Simulation summary

When Hf2PdSi2(100) surface (C2/m) (13.4 Å slab) is calculated with DFT-PBEsol, the surface energy is 2.3 J/m².
When AlBSb2 (I-42d) is calculated with DFT (LDA) (remark: doubtful: the gap is so narrow that the bands may be inverted), the mean electron effective mass is 0.25 electron masses.
When ordered Hf0.5Ti4.5Ge3 (P312) is calculated with hybrid DFT (HSE06), the density of states within about 0.4 eV of the Fermi level is 0.440 states/eV per atom.
When FePt4PdP (P4/mmm) is calculated with DFT (r2SCAN) (remark: not the ground state), the lattice constant a is 3.906 Å and the lattice constant c is 6.841 Å.